Simulation summary

With DD-r2SCAN, we obtain for a rhodium-on-titanium substitution in tetragonal SrTiO3 (net spin 1 μB at charge 0 and 0 μB at charge -1) (remark: depends on the cell's size; may include a distortion of the host itself; such values missed their lab check) a PL FWHM (0 K, electron capture, initial charge 0) of 0.54 eV.
With DD-PBE0 on HSE06 geometries, we obtain for C on N's site next to C on N's site in BN (F-43m) (charge -1, spin 1/2, about C2v symmetry, nucleus: B with 1 C at 1.56 Å and 3 N at 1.57 to 1.58 Å, 1.56 Å from the atom with the most spin, mean of 4 alike) an a_iso(¹¹B) of -9.66 MHz, a b(¹¹B) (A∥ = a + 2b) of 1.08 MHz, a ¹¹B nuclear quadrupole coupling eQV_zz/h of -1.67 MHz and a spin density integrated over the atom's Voronoi cell of -0.003 electrons.
Calculations on Ce-substituted rutile GeO2 (P42/mnm) ([Ce] = 2.2×10²¹ cm⁻³, 6.25% of Ge sites) (periodic array of neutral dopants, at the undoped r2SCAN lattice, site symmetry mmm, no spin-orbit coupling) with TASK on r2SCAN geometries (remark: not checked against measurements; another form is close in energy, and other methods may prefer it) yield a root-mean-square matrix element for electron scattering by dopants, multiplied by the cell volume, at wavevector transfer 0.90 Å⁻¹ and 1.89 eV from the band edge of 8 eV Å³.
With r2SCAN+rVV10, we obtain for a β-Ga2O3 film (C2/m phase, (010) orientation, free-standing, 10 cation layers) (indexed on a 12.2 × 3.0 × 5.8 Å cell, with 2 × (O replaced by 2 Cl) on each face per 69 Å² cell) (remark: not checked against measurements) a percent change in the distance between cation planes 1 and 2 with respect to the bulk (counting inward from each surface and averaging the two) of 14.6 %, a percent change in the distance between cation planes 2 and 3 with respect to the bulk (counting inward from each surface and averaging the two) of -6.0 %, a percent change in the distance between cation planes 3 and 4 with respect to the bulk (counting inward from each surface and averaging the two) of 4.2 %, a percent change in the distance between cation planes 4 and 5 with respect to the bulk (counting inward from each surface and averaging the two) of -2.5 % and a percent change in the distance between cation planes 5 and 6 with respect to the bulk (counting inward from each surface and averaging the two) of 2.1 %.
Calculations on outward F diffusion at Ru(10-10) (1.4 F atoms/nm², from its most stable site 2.15 to 4.3 Å deep to that up to 2.15 Å deep) with RPBE on rescaled rev-vdW-DF2 geometries (remark: not checked against measurements) yield an overall ΔE‡ (no ZPE correction) of 0.82 eV.
With HSE06, we obtain for Fe on Mg's site in MgZnO2 (Pmc21) (an ordered alloy) a shortest Fe–O separation, defect charge +1 of 1.89 Å, a displacement of Fe from the lattice site in charge state +1 of 0.01 Å, a shortest Fe–O separation, defect charge 0 of 1.98 Å and a displacement of Fe from the lattice site in charge state 0 of 0.03 Å.
Calculations on the band of the Si-O stretch of O bonded to Hf and Si (mixed with the bend of OH bonded to Hf and Si; one mode per cell) at the reacting site after the step O-H* + HfCl4 → O-HfCl3* + HCl on α-quartz SiO2(10-10) with 7.6 vicinal silanols per nm² (1.3 nm² cell) with rev-vdW-DF2 (remark: the product may have lower forms) yield an average bond length for the stretching mode of 1.610 Å.
With HISS, we obtain for interstitial H in amorphous In-Y oxide (In:Y = 5:1) (mean over sites) (remark: a learned potential made the glass; leaves out levels buried in the valence band, so may be too shallow) a Kohn-Sham eigenvalue of the occupied H state minus E_CBM (q = -1) of -2.68 eV.